Calculated properties

formula  symmetry  functional  result
BiAsSe₃  No. 11  r²SCAN+rVV10  formation energy per atom -0.15 eV/atom
Sr₂NiCuSn₄  No. 38  r²SCAN  bare plasma frequency ω_pl 4.20 eV; root-mean-square Fermi velocity 6.52 ×10⁵ m/s; ρ·λ 18.9 ×10⁻¹⁶ Ω m²; ħω_p,min 3.42 eV; ħω_p (max) 4.63 eV; best-axis ρλ 15.1 ×10⁻¹⁶ Ω m²